{"formula": "orthorhombic intermetallic Ta₂Al₃", "sg": "Fdd2, no. 43", "case": "(100) facet, 4.6 Å thick", "xc": "PBEsol", "surface energy [J/m2]": 1.9}
{"formula": "trigonal intermetallic Au₃Ag₃In₂", "sg": "P3m1, no. 156", "case": "(112̄0) facet, 7.4 Å thick", "xc": "HSE06", "remark": "doubtful: it includes the strain energy of another functional's geometry", "surface energy [J/m2]": 0.6}
{"formula": "tetragonal intermetallic Rh₃Pd", "sg": "I4/mmm, no. 139", "case": "(100) facet, 7.6 Å thick", "xc": "MACE-MPA-0 (machine-learned potential)", "surface energy [J/m2]": 2.0}
{"formula": "La2CoRhO6", "sg": "R-3", "case": "(11-20) surface, 8.4 Å film", "xc": "r2SCAN", "surface energy [J/m2]": 1.2}